optB86b-vdW run on Mg3Hf2TiN6 [C2/m], (100) surface, d_slab = 19.8 Å (remark: doubtful: it includes the strain energy of another functional's geometry) finished: γ_surf = 1.41 J m-2
DFT (PBEsol) run on NbV2C2 [R-3m], (11-20) surface, d_slab = 9.0 Å finished: γ_surf = 3.44 J m-2
DFT (PBEsol) run on MnAlSi [P4/nmm], (001) surface, d_slab = 11.4 Å finished: γ_surf = 1.79 J m-2
r2SCAN+rVV10 run on TiV4Cr [C2/m], (010) surface, d_slab = 10.4 Å finished: γ_surf = 2.74 J m-2
GAM run on CuHgSI [Pna21], (010) surface, 12.5 Å film (remark: doubtful: it includes the strain energy of another functional's geometry) finished: γ_surf = 0.16 J m-2
rev-vdW-DF2 run on Sc4Zn [I4/mmm], (101) surface, d_slab = 12.7 Å (remark: doubtful: it includes the strain energy of another functional's geometry) finished: γ_surf = 1.49 J m-2
vdW-DF3-opt1 run on PdNiSn2 [P-3m1], (11-20) surface, 8.0 Å film (remark: doubtful: it includes the strain energy of another functional's geometry) finished: γ_surf = 1.33 J m-2
HSE06 hybrid DFT run on Ta2Si [I4/mcm], (100) surface, 15.3 Å film (remark: doubtful: it includes the strain energy of another functional's geometry) finished: γ_surf = 3.52 J m-2
PET-OMAD-S (machine-learned potential) run on In3AlP4 [R-3m], (11-20) surface, d_slab = 9.5 Å finished: γ_surf = 0.74 J m-2
PET-OMat-S (machine-learned potential) run on MgYPd2 [P4/mmm], (110) surface, d_slab = 7.1 Å finished: γ_surf = 0.94 J m-2
r2SCAN meta-GGA run on MgYCuP2 [P3m1], (11-20) surface, d_slab = 4.0 Å finished: γ_surf = 1.01 J m-2
HSE06 hybrid DFT run on Ta4WC5 [C2/m], (100) surface, d_slab = 9.0 Å (remark: doubtful: it includes the strain energy of another functional's geometry) finished: γ_surf = 3.35 J m-2
SevenNet-0 (machine-learned potential) run on SrPdGa2 [R-3m], (11-20) surface, d_slab = 10.8 Å finished: γ_surf = 0.73 J m-2
MACE-MPA-0 (machine-learned potential) run on TaNbP2 [Pc], (010) surface, d_slab = 9.4 Å finished: γ_surf = 1.99 J m-2
DFT (PBEsol) run on Nb4N5 [I4/m], (110) surface, d_slab = 9.7 Å finished: γ_surf = 2.46 J m-2
DFT (PBEsol) run on Au3Cu [R-3m], (10-10) surface, d_slab = 8.2 Å finished: γ_surf = 1.22 J m-2
PET-OMAD-S (machine-learned potential) run on ScV4Ru5 [P4/mmm], (101) surface, d_slab = 11.8 Å finished: γ_surf = 2.71 J m-2
r2SCAN meta-GGA run on V3Cr4 [R3m], (11-20) surface, d_slab = 10.1 Å finished: γ_surf = 3.23 J m-2
r2SCAN meta-GGA run on Zr4CuAs [P4/mcc], (101) surface, d_slab = 4.1 Å finished: γ_surf = 1.63 J m-2
DFT (PBEsol) run on Mn2FeAl3 [P4/mmm], (110) surface, d_slab = 8.0 Å finished: γ_surf = 2.24 J m-2
DFT (PBEsol) run on Rh2Co3 [I4/mmm], (101) surface, d_slab = 10.3 Å finished: γ_surf = 2.71 J m-2
vdW-DF3-opt1 run on BaCaZnBi2 [Cmc21], (100) surface, 7.1 Å film (remark: doubtful: it includes the strain energy of another functional's geometry) finished: γ_surf = 0.72 J m-2
DFT (PBEsol) run on Fe5Si [Cmmm], (010) surface, d_slab = 17.7 Å finished: γ_surf = 3.13 J m-2
HSE06 hybrid DFT run on BaCa2Br6 [P-31m], (11-20) surface, d_slab = 11.0 Å finished: γ_surf = 0.23 J m-2